First-principles data

(011)-twinned MnP-type NiSi with Si replaced by S at the twin boundary, segregant areal density 1.51 nm^-2 by PBEsol (remark: not checked against measurements) => minimum E$_{seg}$ with respect to an equivalent bulk NiSi site (negative if bound) -0.19 eV